Calculated properties

Formula; Space group; Theory; Remark; Result
Al8Fe4Tb; I4/mmm; DFT (r2SCAN); -; mean atomic volume 15 Å3/atom
C20H20MnN6O10; P-1; r2SCAN+rVV10; -; "ΔE_hull 298 meV/atom; cohesive energy per atom 4.93 eV/atom; crystallographic density D_x 1.73 g/cc"
Ta2NiS6; C2/m; r2SCAN+rVV10; -; "real part of the dielectric function at 633 nm 11; Im(ε) at 633 nm 5.8"
CoMn4V3; P4/mmm; DFT (r2SCAN); metallic, and in good metals electrons carry most of the heat; "B/G 1.27; longitudinal wave speed c_L 5.77 km/s; speed of sound (transverse waves) 3.57 km/s; Debye velocity 3.94 km/s; Debye temperature (Θ_D) 502 K; κ_L,min 1.3 W/(m K)"
β-Sn; I41/amd; DFT (r2SCAN); -; "spectral extent of optical hyperbolicity 0.00 eV; mean imaginary part of the interband dielectric function from 800 to 2500 nm 45"
SnSr2As2; P4/mbm; r2SCAN+rVV10; -; "Sr-4d N(E_F) per eV per Sr atom 0.30; Sn-5s N(E_F) per eV per Sn atom 0.053; Sn-5p N(E_F) per eV per Sn atom 0.55; As-4s N(E_F) per eV per As atom 0.059; As-4p N(E_F) per eV per As atom 0.35"
Ti2CuSe4; Fd-3m; DFT (r2SCAN); -; "interband ε_2 at 3 eV 4.9; interband ε_2 at 5 eV 6.7"
Yb2Ge; Pnma; DFT (r2SCAN); -; "Ge 4p electron count per atom (filled states) 3.1; Ge 4p-band center vs. E_F (occupied states) -2.17 eV"
Cu2SmSi2; I4/mmm; DFT (r2SCAN); metallic, and in good metals electrons carry most of the heat; "B/G 1.52; longitudinal wave speed c_L 5.77 km/s; speed of sound (transverse waves) 3.41 km/s; Debye velocity 3.78 km/s; Debye temperature (Θ_D) 447 K; κ_L,min 1.1 W/(m K)"
Ta5Ba3O15; P4/mbm; DFT (r2SCAN); -; DOS at the Fermi level 0.10 per eV per atom
Rh2MgSc; P4/mmm; DFT (r2SCAN); -; "C11 232 GPa; C12 96.4 GPa; C13 89.6 GPa; C33 224 GPa; C44 63.1 GPa; C66 68.9 GPa"
In6Y2La; P6/mmm; DFT (r2SCAN); -; "ħω_p 3.95 eV; v_F,rms 5.29 ×10⁵ m/s; product of resistivity and mean free path 19.3 ×10⁻¹⁶ Ω m²; lowest free-carrier plasma energy 3.42 eV; largest intraband plasma frequency 4.85 eV; resistivity × MFP along the best axis 13.4 ×10⁻¹⁶ Ω m²"
GaZnCuMn; F-43m; DFT (r2SCAN); -; "μ_0M_s 0.79 T; P(E_F) -43 %"
GaGd3O6; Cmc21; DFT (r2SCAN); -; "mean Gd Bader volume 14.5 Å^3; mean Ga Bader volume 9.4 Å^3; mean O Bader volume 14.3 Å^3"
Ta2V3Rh; P63/mmc; DFT (r2SCAN); -; "interband ε_2 at 0.5 eV 82; interband ε_2 at 0.75 eV 52; interband ε_2 at 1 eV 52; interband ε_2 at 1.25 eV 41; interband ε_2 at 1.5 eV 36; interband ε_2 at 2 eV 32"
GaPTeS3; P1; r2SCAN+rVV10; -; "mean Ga Bader volume 14.1 Å^3; mean P Bader volume 12.9 Å^3; mean Te Bader volume 37.5 Å^3; mean S Bader volume 28.8 Å^3"